formula  case  theory  remark  result
B3-type GaN with cation-site occupancies of 16.7% Be and 16.7% Hf  relaxed lattice parameters and positions (zero stress), one Ga32Be8Hf8N48 SQS, no configurational averaging  r²SCAN+rVV10  not checked against measurements  unit-cell dimension a 4.484 Å
(101)-oriented α-cristobalite SiO2 with 4.9 single surface silanol groups per square nanometer  etch step (*O)2SiCl2 + HCl(g) → (*O)SiCl3 + *OH (HCl breaking the Si-O back bond; once the site has reacted with 1 HCl), computational cell spanning 1.63 nm² in the surface plane  HSE06-D3(BJ)//r²SCAN+rVV10  -  theoretical thin-slab bandgap (before the etch step, surface states included) 7.56 eV; energy of the highest occupied state of the initial slab, referenced to vacuum -8.98 eV; vacuum-aligned LUMO level of the starting slab -1.42 eV; theoretical E_gap (thin slab, incl. surface states, TS) 6.18 eV; theoretical thin-slab energy gap with the products still on the surface, taking surface states into account 7.53 eV
monoclinic ZrO2  Ti(Zr)–O(i), charge 0, atom: O with 1 O at 1.48 Å and 3 Zr at 2.12 to 2.71 Å, part of the defect  DFT-r2SCAN  -  net Bader charge on O in the ground state -0.67 e
W/Nb(2 ML)/Mo(110) (single adatom, pseudomorphic film)  -  r²SCAN+rVV10  this method missed its lab check on metal adatoms; the added element's arrangement is assumed  E_ads (vs. isolated atom, negative = bound) -5.381 eV